DFT results

optB88-vdW gives Sn [Cmcm] an electronic density of states near the Fermi level (within about 0.4 eV) of 0.490 states/eV per atom.
r2SCAN-L predicts that SnPbGe3Si [Cc] has an electronic density of states near the Fermi level (within about 0.4 eV) of 0.068 states/eV per atom.
BEEF-vdW predicts that LaY5As6 [C2/m] has an electronic density of states near the Fermi level (within about 0.4 eV) of 0.120 states/eV per atom.
DFT-r2SCAN predicts that C14 TaCo2 [P63/mmc] (+1% biaxial strain in the (0001) plane) has an electronic density of states near the Fermi level (within about 0.4 eV) of 1.358 states/eV per atom, an energy difference ΔE with respect to the unstrained lattice of 3.945 meV atom⁻¹ and an average in-plane stress (σxx + σyy)/2 (tensile > 0) of 4.977 GPa.
DFT (LDA) gives Y3P2Bi [P-3m1] an electronic density of states near the Fermi level (within about 0.4 eV) of 0.253 states/eV per atom.
DFT-r2SCAN predicts that Cu2ZnGaTe4 [C2] has an electronic density of states near the Fermi level (within about 0.4 eV) of 0.435 states/eV per atom and a total-energy difference E − E(ordered I-42m) of -0.732 meV atom⁻¹.
DFT-r2SCAN gives Au2Sn3Pb [P42/mcm] (remark: doubtful: the k-mesh, or the interpolation on it, may be too coarse) an electronic density of states near the Fermi level (within about 0.4 eV) of 0.541 states/eV per atom.
DFT-PBEsol gives AlGaNAs [Pmm2] (Pmm2-ordered, unlike-pair fraction 44%) an electronic density of states near the Fermi level (within about 0.4 eV) of 0.166 states/eV per atom.
DFT-HSE06 gives MgZr2Pt9 [P4/mmm] an electronic density of states near the Fermi level (within about 0.4 eV) of 0.427 states/eV per atom.
DFT-r2SCAN gives CuMnZrS4 [Imma] an electronic density of states near the Fermi level (within about 0.4 eV) of 0.291 states/eV per atom, a spin polarization near the Fermi level of 88.21 % and a largest single-site spin moment (m_max) of 3.962 Bohr magnetons.
DFT-HSE06 predicts that Ta2Re2STe7 [P3m1] has an electronic density of states near the Fermi level (within about 0.4 eV) of 0.323 states/eV per atom, a spin polarization near the Fermi level of 23.50 % and a largest single-site spin moment (m_max) of 0.964 Bohr magnetons.
DFT-HSE06 predicts that MoSn4S10 [P-3m1] has an electronic density of states near the Fermi level (within about 0.4 eV) of 0.098 states/eV per atom.